## tetragonal Zn<sub>4</sub>STe<sub>3</sub>(1 0 0) (space group I-42m, No. 121), 5.9 Å thick film
HSE06 results
electron affinity: 3.86 eV

## BaSr3Zn2 (space group P4mm), La substituting for Sr (13-fold site), 1 in 12
PET-OMat-S (machine-learned potential) results
substitution energy: 0.06 eV

## B2 CuPd (space group Pm-3m, No. 221), Mg incorporated on the Pd sublattice (MgPd), 1-in-16 replacement
BEEF-vdW results
density of states within about 0.4 eV of the Fermi level: 0.588 states/eV per atom

## hexagonal WTaSSe<sub>3</sub> (space group P-6m2, No. 187)
optPBE-vdW results
density of states within about 0.4 eV of the Fermi level: 0.425 states/eV per atom

## tetragonal GaZn<sub>2</sub>LiO<sub>4</sub> (space group I-42m, No. 121), Cu incorporated on the Zn sublattice (CuZn), 1-in-8 replacement
r²SCAN results
lattice constant a: 4.483 Å
lattice constant c: 8.947 Å
mean distance from the doped site to its 4 nearest neighbours: 1.973 Å
change in volume per atom: -0.265 %

## Ga<sub>3</sub>MnCa<sub>3</sub>Ge<sub>2</sub>, slab model of the (10-10) surface, ca. 12 Å thick, in the ordered crystal's own setting
r²SCAN results
density of states within about 0.2 eV of the Fermi level: 0.377 states/eV per atom
spin polarisation near the Fermi level: -17.94 %
largest spin moment on one atom: 3.921 μB

## tetragonal HgK<sub>2</sub>GeSe<sub>4</sub>(1 0 0) (space group I-42m, No. 121), 11.9 Å thick film
r²SCAN results
electron affinity: 3.72 eV

## tetragonal Fe<sub>4</sub>Nb<sub>5</sub>Si<sub>4</sub> (space group I4/m, No. 87)
r²SCAN results
lattice constant a: 10.03 Å
lattice constant c: 3.554 Å

## rhombohedral AlCu<sub>5</sub>Co (space group R3m, No. 160)
r²SCAN results
volume: 11.9 Å³ per atom

## monoclinic GaAlS<sub>2</sub>F<sub>2</sub> (space group Pm, No. 6)
PBEsol+D3(BJ) results
remark: doubtful: it includes the strain energy of another functional's geometry
energy of mixing from GaSF and AlSF in the P3m1 structure: 0.411 meV/atom

## rhombohedral ZrMgO<sub>3</sub>(11-20) (space group R-3, No. 148), 8.0 Å thick film
HISS results
electron affinity: 2.21 eV

## orthorhombic NiFeY<sub>2</sub>Ge<sub>4</sub>(0 1 0) (space group Amm2, No. 38), 6.1 Å thick film
r²SCAN results
density of states within about 0.2 eV of the Fermi level: 0.609 states/eV per atom
spin polarisation near the Fermi level: -0.84 %
largest spin moment on one atom: 2.835 μB

## rhombohedral ZnO(11-20) (space group R3m, No. 160), 6.4 Å thick film
HISS results
computed band gap: 3.86 eV
experiment: bulk ZnO (phase not stated): band gap = 3.4 eV (bulk, experimental value)

## NbRu2Fe (space group P4/mmm)
SevenNet-l3i5 (machine-learned potential) results
bulk modulus: 278 GPa

## tetragonal Sc<sub>5</sub>SiTe<sub>4</sub> (space group I4/m, No. 87)
PET-OMat-S (machine-learned potential) results
remark: without LO-TO splitting
top optical phonon: 363 cm⁻¹

## orthorhombic Hg<sub>4</sub>CdS<sub>2</sub>Se<sub>3</sub>(1 0 0) (space group Imm2, No. 44), 8.5 Å thick film
r²SCAN+D3(BJ) results
ionization potential: 5.69 eV

## rhombohedral TaFeMn<sub>2</sub>O<sub>6</sub> (space group R3, No. 146), Cr incorporated on the Mn sublattice (CrMn) (site 1 of 2), 1-in-8 replacement
PBEsol results
net spin moment of the cell: 17 μB
largest spin moment on one atom: 3.998 μB

## monoclinic Zn<sub>6</sub>MgS<sub>3</sub>Te<sub>4</sub> (space group Cm, No. 8), As incorporated on the Te sublattice (AsTe) (site 3 of 4), 1-in-12 replacement
HISS results
computed widest gap near the Fermi level: 1.995 eV
largest spin moment on one atom: 0.161 μB

## tetragonal Pt<sub>2</sub>Rh<sub>5</sub> (space group I4/mmm, No. 139), neutral vacant Rh site (VRh) (site 2 of 3), 35-atom simulation cell, Rh-rich chemical potentials
PET-OMat-S (machine-learned potential) results
defect formation energy: 1.32 eV

## SnInPd<sub>2</sub>Sr, slab model of the (100) surface, slab thickness of about 9 Å, indexed in the ordered cell, Sn atoms nearest the surface replaced with Si
HSE06 results
density of states within about 0.2 eV of the Fermi level: 0.450 states/eV per atom

## monoclinic ZrHf<sub>4</sub>Se<sub>10</sub> (space group C2/m, No. 12)
rev-vdW-DF2 results
remark: doubtful
mean electron mass: 0.42 electron masses

## trigonal RhKSe<sub>2</sub>(10-10) (space group P-3m1, No. 164), 6.6 Å thick film
HSE06 results
computed band gap: 1.08 eV

## orthorhombic ZnCaSrAs<sub>2</sub>(0 1 0) (space group Cmc2<sub>1</sub>, No. 36), 8.2 Å thick film
r²SCAN results
computed smallest direct gap: 0.752 eV

## rhombohedral Al<sub>9</sub>CaSr<sub>2</sub> (space group R-3m, No. 166)
WC results
density of states within about 0.4 eV of the Fermi level: 0.413 states/eV per atom

## Ba3Ti2MnO9 (space group P-3m1), neutral Ti-on-Ba antisite (site 1 of 2), 45-atom cell
r²SCAN+rVV10 results
remark: doubtful: the moment doesn't fit the electron count, so bands are partly filled on this k-mesh
net spin moment of the cell: 10.78 μB
largest spin moment on one atom: 2.612 μB

## Nb7Pt (space group R-3m), neutral Nb vacancy (site 3 of 3), 32-atom cell, Pt-rich
PBEsol results
defect formation energy: 3.26 eV

## Hf6NiSi2 (space group P-62m), Ge substituting for Si, 1 in 6
r²SCAN+SOC results
remark: doubtful: it includes the strain energy of another functional's geometry
substitution energy: 0.06 eV

## rhombohedral AlCuNi<sub>2</sub> (space group R-3m, No. 166), Si incorporated on the Al sublattice (SiAl), doped with 25% silicon
LDA results
remark: doubtful
net spin moment of the cell: 0.063 μB

## CuGaSn3O8 (space group Cm), neutral O vacancy (site 4 of 6), 26-atom cell, from the pure elements
SevenNet-0 (machine-learned potential) results
defect formation energy: 3.91 eV

## tetragonal Cu<sub>4</sub>Rh<sub>3</sub> (space group I4/mmm, No. 139)
SevenNet-0 (machine-learned potential) results
energy of formation: 0.07 eV per atom

## tetragonal Pt<sub>2</sub>CoHf (space group I4/mmm, No. 139)
PBEsol results
volume: 14.9 Å³ per atom

## trigonal Al<sub>5</sub>InN<sub>3</sub>P<sub>3</sub> (space group P3m1, No. 156), Ge incorporated on the P sublattice (GeP) (next to 3 Al and 1 In), 1-in-12 replacement
r²SCAN-L results
density of states within about 0.4 eV of the Fermi level: 0.086 states/eV per atom